Simulation summary

Ba₂PdCu₃Sb₄ in P-4m2, #115
functional: DFT-r2SCAN
avg. Bader vol. (Ba): 25.9 Å3
avg. Bader vol. (Pd): 21.8 Å3
avg. Bader vol. (Cu): 16.7 Å3
avg. Bader vol. (Sb): 28.7 Å3

Ba₂Nb₂TeO₁₀ in Pbca, #61
functional: DFT-r2SCAN
avg. Bader vol. (Ba): 24.8 Å3
avg. Bader vol. (Nb): 9.3 Å3
avg. Bader vol. (Te): 8.5 Å3
avg. Bader vol. (O): 14.9 Å3